ωB97M-V/SMD//B3LYP-D4 with 12 explicit outer waters run on aqueous-phase ligand exchange [Cr(H3SiO4)(H2O)5]²⁺ + H3SiO4⁻ → [Cr(H3SiO4)2(H2O)4]⁺ + H2O, ligand, in any protonation state: silicate (remark: this method missed its lab check; the method's mean absolute error on like measurements is 2.5 log units) finished: log10 of the binding constant at 25 °C = 6.4, standard Gibbs energy of reaction at 25 °C = -36.8 kJ/mol
rev-vdW-DF2 run on reaction Rh(Me-amd)(CO)2* → Rh(CO)2* + Me-amd* on Rh(111) precovered with 23.5 B per nm², 1.57 nm² cell, Me-amd: N,N'-dimethylacetamidinate (remark: this method missed its lab check on clean surfaces' barriers; the layer has a lower arrangement that the search missed; the surface itself rearranges; the search may have missed a lower arrangement of the layer; DFT didn't follow the whole path; it binds differently on the clean surface) finished: energy of the transition state less that on the clean surface, both relative to the gas = 0.98 eV